Simulation summary

compound, space group, case, functional, result
CaMnAsBi, #139, -, PBE, maximum site-projected spin moment 3.545 μB
Hf3Si3N8, #44, -, PET-OMat-S+D3(BJ) (machine-learned potential), ΔH_f -1.23 eV per atom
TiReS4, #187, at the lattice parameters of TiReSe4, LDA, net spin moment 0.00 μB per atom
MnInO3, #146, under 4 GPa, PBEsol, V/N 10.9 Å^3/atom